Task: estimate the r²SCAN+rVV10 result for Sc4Bi3Te in Cmmm, orthorhombic.
Answer: worst-axis resistivity scaling figure of merit ρ_0 × λ 27.2 ×10⁻¹⁶ Ω m²